Within r2SCAN meta-GGA, S-substituted GaSb (F-43m, 3.12% S occupancy on the Sb site, 5.5×10²⁰ cm⁻³) (ordered doping with neutral centers, lattice parameters constrained to undoped r2SCAN+rVV10 values, excluding spin-orbit coupling) (remark: not checked against measurements) is found to have a shift on doping of the lowest level into which the conduction band edge splits of -0.397 eV, a spectral weight of the lowest level into which the conduction band edge splits of 51 %, a shift on doping of the second-lowest level into which the conduction band edge splits of 0.097 eV and a spectral weight of the second-lowest level into which the conduction band edge splits of 43 %.